When monoclinic Ga3 Ge1 Mg6 Si2 (C2) ((001) biaxial strain, ε = -1.6%) is calculated with PET-OMAD-S (machine-learned potential), the volume is 18.8 Å³ per atom.